Simulation summary

A15 V3Si (space group Pm-3n) by DFT (r2SCAN) -> density 5.87 g/cm³, energy above competing phases -38 meV/atom, cohesive energy 5.18 eV/atom, states at Fermi level 1.21 per eV per atom [lab value: density = 5.67 g/cm³ (A15, fast-neutron irradiated, hydrostatic weighing)]
P-3m1 SnSe2(0001)/F-43m GaP(111)B by r²SCAN+rVV10 with HSE06 band edges -> valence offset (film less substrate) -0.115 eV, conduction offset (film less substrate) -1.06 eV
R32 Ni3Se2(01-12) on F-43m BAs(110) by r²SCAN+rVV10 -> shortest distance across 2.05 Å, interface dipole -0.128 eV
F-43m GaAs(110)/Pnma Nd2S3(101) by r²SCAN+rVV10 with HSE06 band edges (remark: 4f levels left out) -> valence offset (film less substrate) 0.620 eV, conduction offset (film less substrate) 0.496 eV